First-principles data

Calculations on Bi$_{2}$InAlRb$_{2}$H$_{2}$ [Pm] with HSE06 hybrid DFT yield an energy of mixing from RbInBiH and RbAlBiH in the P3m1 structure of 1.601 meV/atom.